Simulation summary

Q: What does HSE06 give for the (10-10) face of Mg6RhBi2 (P-62m) (21.1 Å thick film) (remark: doubtful: it includes the strain energy of another functional's geometry)?
A: The surface energy per unit area is 0.44 J/m².

Task: estimate the r2SCAN result for the (110) surface of Cs5F4Cl (C2/m) (8.1 Å film).
Answer: surface energy per unit area 0.25 J/m²

Task: estimate the PET-OMAD-S+D3(BJ) (machine-learned potential) result for the (010) face of CsPbAs (R3m) (6.5 Å thick film).
Answer: surface energy per unit area 0.53 J/m²

Task: estimate the PBEsol+D3 result for the (100) face of Zn2CdO3 (Cmc2_1) (10.1 Å thick film).
Answer: surface energy per unit area 1.52 J/m²

Task: estimate the PBEsol+SOC result for the (10-10) face of UAu2 (P6/mmm) (4.1 Å thick film) (remark: not the ground state).
Answer: surface energy per unit area 1.73 J/m²

Q: What does PBEsol give for the (110) face of RhSn4 (Ccce) (11.1 Å thick film)?
A: The surface energy per unit area is 0.85 J/m².

Q: What does HSE06 give for the (100) face of orthorhombic antiperovskite Ba3GeO (7.5 Å thick film) (remark: doubtful: it includes the strain energy of another functional's geometry)?
A: The surface energy per unit area is 0.36 J/m².

Task: estimate the HSE06 result for the (001) surface of PdNi2Sn4 (C2/m) (15.2 Å film) (remark: doubtful: it includes the strain energy of another functional's geometry).
Answer: surface energy per unit area 1.05 J/m²